[HSE] In4GaPAs4 [R3m], (0001) in-plane biaxial strain of +3%: calculated energy band gap = 0.30 eV
[evGW@r²SCAN] GaAl2P2As [P3m1], at 0.5 GPa: calculated energy band gap = 2.26 eV
[mTASK] Be2Mg2Se3Te [R3m], +2% [1-100] uniaxial strain, lateral dimensions fixed: calculated energy band gap = 3.05 eV
[LDA] Cs2KMoBrF5 [I4mm], (001) in-plane biaxial strain of +3%: calculated energy band gap = 1.13 eV